Within PBEsol+DMFT, ReVS2Se2 [P-6m2] is found to have a max. long-lived d moment (PM state) of 0.494 μB, a highest instantaneous on-site magnetic moment of the d electrons of 1.861 μB and a quasiparticle mass enhancement of 1.230. Nb2CoIrPd8 [P-4m2] was studied in PBEsol+DMFT, where its max. long-lived d moment (PM state) equals 1.909 μB and its highest instantaneous on-site magnetic moment of the d electrons equals 1.981 μB. Within PBEsol+DMFT, MnCoZn2 [P4/mmm] is found to have a max. long-lived d moment (PM state) of 3.120 μB and a highest instantaneous on-site magnetic moment of the d electrons of 3.322 μB. VSTe [I212121] was studied in PBEsol+DMFT, where its max. long-lived d moment (PM state) equals 1.046 μB, its highest instantaneous on-site magnetic moment of the d electrons equals 2.030 μB and its quasiparticle mass enhancement equals 2.155.